| Crystal | Symmetry | System | Theory | Result |
|---|---|---|---|---|
| Bi3OTe3(0001) | P63/m | - | r2SCAN+rVV10 | electron work function 4.14 eV |
| Ti2Os3Si | P-3m1 | hydrogen at an interstitial site | DFT (r2SCAN) | V(host + one H atom) − V(host) 2.4 Å^3; total magnetic moment of the cell with one extra H atom relative to the pristine cell 0.00 Bohr magnetons |
| HoNiSi2 | Immm | - | DFT (r2SCAN) | heat of formation -0.79 eV per atom |
| GdGaAl22Ge6O48 | P1 | - | DFT (r2SCAN) | rigidity modulus 101 GPa; Young modulus 258 GPa |
| MgBe12C5N2 | P-3m1 | - | r2SCAN+rVV10 | bulk elastic modulus 203 GPa |
| Li10Zn21Ga6TeO38 | P3 | - | DFT (r2SCAN) | crystal density 4.98 g/cm³; E_compound − E_competing phases 34 meV/atom; cohesive energy per atom 4.11 eV per atom |
| metavanadic acid | P21/c | - | r2SCAN+U+rVV10 | magnetic moment 0.00 Bohr magnetons per atom |
| As2TeSe2(2 0 1) | C2/m | - | r2SCAN+rVV10 | surface energy 0.21 J m-2 |